First-principles data

Crystal	Method	Remark	Reaction threshold energy from thermochemistry at 0 K [eV]
reaction CoHCl(g) + e⁻ → CoCl⁺(g) + H⁻(g) + e⁻	CCSD(T)//ωB97X-D3(BJ)	not checked against measurements	10.68
the gas-phase dissociative ionization e⁻ + Mo(NtBu)Cl2 → Mo(NtBu)Cl + Cl⁺ + 2 e⁻	PBE0-D3(BJ)//ωB97X-D3(BJ)	not checked against measurements	17.17
gas-phase SbCl2⁺ production via e⁻ + Sb(CF3)Cl2 → SbCl2⁺ + CF3 + 2e⁻	r2SCAN-D4//ωB97X-D3(BJ)	not checked against measurements	10.43
gas-phase dissociative ionization e⁻ + SiCl3(OtBu) → SiCl2(OtBu) + Cl⁺ + 2 e⁻	ωB97M-V//ωB97X-D3(BJ)	not checked against measurements	17.87
gas-phase dissociative ionization e⁻ + MoCl4(PMe3)2 → MoCl4(PMe3) + PMe3⁺ + 2 e⁻	PBE0-D3(BJ)//ωB97X-D3(BJ)	not checked against measurements	8.99
gas-phase dissociative ionization e⁻ + AsH(NHMe)2 → AsH(NHMe) + NHMe⁺ (rearranged) + 2 e⁻	B2GP-PLYP-D3(BJ)//ωB97X-D3(BJ)	not checked against measurements	8.52
dissociative electron capture by gaseous AlCl3 to give AlCl2⁻ and atomic chlorine	r2SCAN-D4//ωB97X-D3(BJ)	not checked against measurements	2.77
the gas-phase dissociative electron attachment e⁻ + CuCl(OH2) → CuCl⁻ + H2O	r2SCAN-D4//ωB97X-D3(BJ)	not checked against measurements	-0.23
the gas-phase dissociative electron attachment e⁻ + W(iPr)Cl5 → WCl5⁻ + iPr	PBE0-D3(BJ)//ωB97X-D3(BJ)	not checked against measurements	-2.54
the gas-phase dissociative ionization e⁻ + Al(iBu) → Al + iBu⁺ (rearranged) + 2 e⁻	ωB97M-V//ωB97X-D3(BJ)	not checked against measurements	9.22
reaction Si2H6(g) + e⁻ → SiH3⁺(g) + SiH3⁻(g) + e⁻	CCSD(T)//ωB97X-D3(BJ)	not checked against measurements	9.95
the gas-phase ion-pair formation e⁻ + Mo(PF3) → Mo⁺ + PF3⁻ + e⁻	r2SCAN-D4//ωB97X-D3(BJ)	not checked against measurements; a ground state's spin is unsure	7.83